| crystal | space group | method | remark | energy of formation [eV per atom] | experimental value |
|---|---|---|---|---|---|
| Al4Ba | I4/mmm, #139 | DFT (PBEsol) | - | -0.25 | formation enthalpy -28 kcal/mol (298 K) |
| MgSn3O4 | Pm | DFT (PBEsol) | - | -1.55 | - |
| GaAuC2O6 | R-3, #148 | DFT (LDA) | - | -1.39 | - |
| Sb2MnFeO6 | R3 | revPBE | not the ground state; doubtful: it includes the strain energy of another functional's geometry | -1.16 | - |